First-principles data

* amorphous Ga-Zn oxide (Ga:Zn = 5:1), metal atom (of those within 4 Å) whose 1s level changes most at an O vacancy (charge +2): HSE06 ΔSCF on r2SCAN geometries (remark: not checked against measurements; a learned potential made the glass; most sites include a lasting rearrangement of the glass) Zn 2p ΔBE spread (1σ over the 7 selected sites that are Zn) 0.46 eV
* amorphous InGaZnO4 (a-InGaZnO4), nearest metal to an H on metal at an O vacancy holding one H (charge -1; with two electrons trapped on metals): LAK ΔSCF on r2SCAN geometries (remark: not checked against measurements; a learned potential made the glass; some sites may ionize in a larger cell; some sites include a lasting rearrangement of the glass; most sites are probably less stable than at charge +1) Zn 2p ΔBE spread (1σ over the 24 selected sites that are Zn) 0.25 eV